| Crystal | System | Method | Remark | Minimum segregation energy over all sites, relative to the most stable bulk W site (negative if bound) [eV] |
|---|---|---|---|---|
| H at the Σ13(510)[001] symmetric tilt GB in bcc W | segregant areal density 1.3 nm^-2 | GGA-PBEsol | the same calculation in r2SCAN missed its lab check | -1.28 |